Calculations on the bimolecular gas-phase exchange MoCl4 + Zn(C2H5)2 → Mo(C2H5)Cl3 + Zn(C2H5)Cl with transition-state theory with Eckart tunneling on r2SCAN-D4//ωB97X-D3(BJ) (remark: not checked against measurements; a lower saddle may exist; overstated, as the saddle lies below the reactants) yield a log10 of the bimolecular rate constant in cm³/(molecule·s) at 100 °C (high-pressure limit) of -14.8, a log10 of the bimolecular rate constant in cm³/(molecule·s) at 200 °C (high-pressure limit) of -14.9, a log10 of the bimolecular rate constant in cm³/(molecule·s) at 300 °C (high-pressure limit) of -15.0 and a log10 of the bimolecular rate constant in cm³/(molecule·s) at 400 °C (high-pressure limit) of -15.0.
With transition-state theory with Eckart tunneling on PBE0-D3(BJ)//ωB97X-D3(BJ), we obtain for the gas-phase ligand exchange SiH2I2 + Al(CH3)3 → SiH2ICH3 + Al(CH3)2I (remark: not checked against measurements) a log10 of the bimolecular rate constant in cm³/(molecule·s) at 100 °C (high-pressure limit) of -23.8, a log10 of the bimolecular rate constant in cm³/(molecule·s) at 200 °C (high-pressure limit) of -22.0, a log10 of the bimolecular rate constant in cm³/(molecule·s) at 300 °C (high-pressure limit) of -20.7 and a log10 of the bimolecular rate constant in cm³/(molecule·s) at 400 °C (high-pressure limit) of -19.8.
With transition-state theory with Eckart tunneling on CCSD(T)//ωB97X-D3(BJ), we obtain for the bimolecular gas-phase exchange SiCl(CH3)3 + SiH2Cl2 → SiCl2(CH3)2 + SiH2ClCH3 (remark: not checked against measurements) a log10 of the bimolecular rate constant in cm³/(molecule·s) at 100 °C (high-pressure limit) of -50.4, a log10 of the bimolecular rate constant in cm³/(molecule·s) at 200 °C (high-pressure limit) of -43.1, a log10 of the bimolecular rate constant in cm³/(molecule·s) at 300 °C (high-pressure limit) of -38.3 and a log10 of the bimolecular rate constant in cm³/(molecule·s) at 400 °C (high-pressure limit) of -34.9.
Calculations on the gas-phase protolysis RhCp(CO)2 + HI → RhI(CO)2 + CpH with transition-state theory with Eckart tunneling on ωB97M-V//ωB97X-D3(BJ) (remark: this method missed its lab check on rates) yield a log10 of the bimolecular rate constant in cm³/(molecule·s) at 100 °C (high-pressure limit) of -27.0, a log10 of the bimolecular rate constant in cm³/(molecule·s) at 200 °C (high-pressure limit) of -24.3, a log10 of the bimolecular rate constant in cm³/(molecule·s) at 300 °C (high-pressure limit) of -22.5 and a log10 of the bimolecular rate constant in cm³/(molecule·s) at 400 °C (high-pressure limit) of -21.2.
With transition-state theory with Eckart tunneling on r2SCAN-D4//ωB97X-D3(BJ), we obtain for gas-phase silyl group transfer between TiI4 and SiH4 producing Ti(SiH3)I3 and HI (remark: not checked against measurements) a log10 of the bimolecular rate constant in cm³/(molecule·s) at 100 °C (high-pressure limit) of -39.4, a log10 of the bimolecular rate constant in cm³/(molecule·s) at 200 °C (high-pressure limit) of -33.5, a log10 of the bimolecular rate constant in cm³/(molecule·s) at 300 °C (high-pressure limit) of -29.6 and a log10 of the bimolecular rate constant in cm³/(molecule·s) at 400 °C (high-pressure limit) of -26.9.
Calculations on the gas-phase abstraction In(CH3)3 + H → In(CH2)(CH3)2 + H2 with transition-state theory with Eckart tunneling on CCSD(T)//ωB97X-D3(BJ) (remark: this method's rates of abstraction were about tenfold off measurements; its basis overbinds saddles with such heavy atoms, so the barrier is probably too low) yield a log10 of the bimolecular rate constant in cm³/(molecule·s) at 100 °C (high-pressure limit) of -14.9, a log10 of the bimolecular rate constant in cm³/(molecule·s) at 200 °C (high-pressure limit) of -14.0, a log10 of the bimolecular rate constant in cm³/(molecule·s) at 300 °C (high-pressure limit) of -13.4 and a log10 of the bimolecular rate constant in cm³/(molecule·s) at 400 °C (high-pressure limit) of -12.9.
With transition-state theory with Eckart tunneling on r2SCAN-D4//ωB97X-D3(BJ), we obtain for the gas-phase reaction HfCpCl3 + Si(NH2)(OSiH3)3 → Hf(NHSi(OSiH3)3)Cl3 + CpH (second reactant: a molecular model of an amino group on oxide; surface modeled: silicon oxynitride) (remark: not checked against measurements; another of the model's groups binds in the highest saddle, which may lie too low) a log10 of the bimolecular rate constant in cm³/(molecule·s) at 100 °C (high-pressure limit) of -28.4, a log10 of the bimolecular rate constant in cm³/(molecule·s) at 200 °C (high-pressure limit) of -26.4, a log10 of the bimolecular rate constant in cm³/(molecule·s) at 300 °C (high-pressure limit) of -25.0 and a log10 of the bimolecular rate constant in cm³/(molecule·s) at 400 °C (high-pressure limit) of -24.0.
Calculations on the protolytic cleavage of a ligand from NbCl5 by HN(CH3)2 yielding Nb(N(CH3)2)Cl4 and HCl in the gas phase with transition-state theory with Eckart tunneling on ωB97M-V//ωB97X-D3(BJ) (remark: this method missed its lab check on rates) yield a log10 of the bimolecular rate constant in cm³/(molecule·s) at 100 °C (high-pressure limit) of -19.5, a log10 of the bimolecular rate constant in cm³/(molecule·s) at 200 °C (high-pressure limit) of -18.4, a log10 of the bimolecular rate constant in cm³/(molecule·s) at 300 °C (high-pressure limit) of -17.6 and a log10 of the bimolecular rate constant in cm³/(molecule·s) at 400 °C (high-pressure limit) of -17.0.
Calculations on the gas-phase reaction HfCpCl3 + cyclo[NHSiH2NHSiH2] → Hf(cyclo[NSiH2NHSiH2])CpCl2 + HCl (second reactant: a molecular model of a silazane ring of two Si; surface modeled: silicon nitride) with transition-state theory with Eckart tunneling on PBE0-D3(BJ)//ωB97X-D3(BJ) (remark: not checked against measurements; a structure keeps a stray imaginary mode; a lower saddle may exist) yield a log10 of the bimolecular rate constant in cm³/(molecule·s) at 100 °C (high-pressure limit) of -21.6, a log10 of the bimolecular rate constant in cm³/(molecule·s) at 200 °C (high-pressure limit) of -20.4, a log10 of the bimolecular rate constant in cm³/(molecule·s) at 300 °C (high-pressure limit) of -19.6 and a log10 of the bimolecular rate constant in cm³/(molecule·s) at 400 °C (high-pressure limit) of -19.0.
With transition-state theory with Eckart tunneling on PBE0-D3(BJ)//ωB97X-D3(BJ), we obtain for the gas-phase protolysis Si(CH3)3(N(CH3)2) + N2H4 → Si(CH3)2(N(CH3)2)(NHNH2) + CH4 (remark: the same calculation in ωB97M-V missed its lab check on rates) a log10 of the bimolecular rate constant in cm³/(molecule·s) at 100 °C (high-pressure limit) of -40.9, a log10 of the bimolecular rate constant in cm³/(molecule·s) at 200 °C (high-pressure limit) of -35.5, a log10 of the bimolecular rate constant in cm³/(molecule·s) at 300 °C (high-pressure limit) of -31.9 and a log10 of the bimolecular rate constant in cm³/(molecule·s) at 400 °C (high-pressure limit) of -29.4.
With transition-state theory with Eckart tunneling on PBE0-D3(BJ)//ωB97X-D3(BJ), we obtain for the gas-phase ligand exchange Cu(Me-amd) + AlH3 → CuH + AlH2(Me-amd) (Me-amd: N,N'-dimethylacetamidinate) (remark: not checked against measurements; in ωB97M-V at 300 °C it's limited by collisions, so only an upper bound; overstated, as the saddle lies below the reactants; the pair may be trapped as a complex) a log10 of the bimolecular rate constant in cm³/(molecule·s) at 100 °C (high-pressure limit) of -9.4, a log10 of the bimolecular rate constant in cm³/(molecule·s) at 200 °C (high-pressure limit) of -9.3, a log10 of the bimolecular rate constant in cm³/(molecule·s) at 300 °C (high-pressure limit) of -9.3 and a log10 of the bimolecular rate constant in cm³/(molecule·s) at 400 °C (high-pressure limit) of -9.2.
Calculations on the gas-phase ligand exchange Rh(C2H4)2Cp + AlCl3 → Rh(C2H4)2Cl + AlCpCl2 with transition-state theory with Eckart tunneling on PBE0-D3(BJ)//ωB97X-D3(BJ) (remark: not checked against measurements; in ωB97M-V at 300 °C it's limited by the products' separation, so only an upper bound; a lower saddle may exist) yield a log10 of the bimolecular rate constant in cm³/(molecule·s) at 100 °C (high-pressure limit) of -26.9, a log10 of the bimolecular rate constant in cm³/(molecule·s) at 200 °C (high-pressure limit) of -22.9, a log10 of the bimolecular rate constant in cm³/(molecule·s) at 300 °C (high-pressure limit) of -20.3 and a log10 of the bimolecular rate constant in cm³/(molecule·s) at 400 °C (high-pressure limit) of -18.5.
Calculations on the gas-phase ligand exchange Ir(acac)(CO)2 + AlI3 → IrI(CO)2 + Al(acac)I2 (acac: acetylacetonate) with transition-state theory with Eckart tunneling on ωB97M-V//ωB97X-D3(BJ) (remark: not checked against measurements; in ωB97M-V at 300 °C it's limited by collisions, so only an upper bound; one step's saddle wasn't found in DFT; overstated, as the saddle lies below the reactants) yield a log10 of the bimolecular rate constant in cm³/(molecule·s) at 100 °C (high-pressure limit) of -9.8, a log10 of the bimolecular rate constant in cm³/(molecule·s) at 200 °C (high-pressure limit) of -9.7, a log10 of the bimolecular rate constant in cm³/(molecule·s) at 300 °C (high-pressure limit) of -9.7 and a log10 of the bimolecular rate constant in cm³/(molecule·s) at 400 °C (high-pressure limit) of -9.8.
Calculations on gas-phase silyl group transfer between RhCl(CO)2 and SiH4 producing Rh(SiH3)(CO)2 and HCl with transition-state theory with Eckart tunneling on ωB97M-V//ωB97X-D3(BJ) (remark: not checked against measurements) yield a log10 of the bimolecular rate constant in cm³/(molecule·s) at 100 °C (high-pressure limit) of -15.1, a log10 of the bimolecular rate constant in cm³/(molecule·s) at 200 °C (high-pressure limit) of -14.6, a log10 of the bimolecular rate constant in cm³/(molecule·s) at 300 °C (high-pressure limit) of -14.3 and a log10 of the bimolecular rate constant in cm³/(molecule·s) at 400 °C (high-pressure limit) of -14.0.
Calculations on the gas-phase protolysis TaCl5 + H2O2 → Ta(OOH)Cl4 + HCl with transition-state theory with Eckart tunneling on PBE0-D3(BJ)//ωB97X-D3(BJ) (remark: the same calculation in ωB97M-V missed its lab check on rates) yield a log10 of the bimolecular rate constant in cm³/(molecule·s) at 100 °C (high-pressure limit) of -15.9, a log10 of the bimolecular rate constant in cm³/(molecule·s) at 200 °C (high-pressure limit) of -15.5, a log10 of the bimolecular rate constant in cm³/(molecule·s) at 300 °C (high-pressure limit) of -15.1 and a log10 of the bimolecular rate constant in cm³/(molecule·s) at 400 °C (high-pressure limit) of -14.9.
With transition-state theory with Eckart tunneling on PW6B95-D3(BJ)//ωB97X-D3(BJ), we obtain for the gas-phase ligand exchange IrCp(CO)2 + Al(CH3)3 → Ir(CH3)(CO)2 + Al(CH3)2Cp (remark: not checked against measurements; one step's saddle wasn't found in DFT) a log10 of the bimolecular rate constant in cm³/(molecule·s) at 100 °C (high-pressure limit) of -30.6, a log10 of the bimolecular rate constant in cm³/(molecule·s) at 200 °C (high-pressure limit) of -26.4, a log10 of the bimolecular rate constant in cm³/(molecule·s) at 300 °C (high-pressure limit) of -24.3 and a log10 of the bimolecular rate constant in cm³/(molecule·s) at 400 °C (high-pressure limit) of -22.8.